{"formula": "VNi₅", "case": "(110)-oriented film, film thickness ~9 Å, {311}-oriented with respect to the parent cubic axes, Pd in place of the outermost Ni", "xc": "vdW-DF2", "electron work function [eV]": 4.91}
{"formula": "Ni₃Se₄O₁₀Cl₂", "sg": "C2/m, monoclinic", "case": "substitutional iron impurity at the nickel site (site 1 of 2), Fe doping level: 16.7%", "xc": "PBEsol", "remark": "not the ground state", "calculated E_gap (HOMO-LUMO) [eV]": 0.074}
{"formula": "VMoNi₁₄", "sg": "Imm2, orthorhombic", "xc": "SevenNet-l3i5 (machine-learned potential)", "volume per atom [Å³/atom]": 11.1}
{"formula": "Be₂CdSe₃", "sg": "Cc, monoclinic", "xc": "WC", "remark": "doubtful: it includes the strain energy of another functional's geometry", "formation energy [eV atom⁻¹]": -0.69}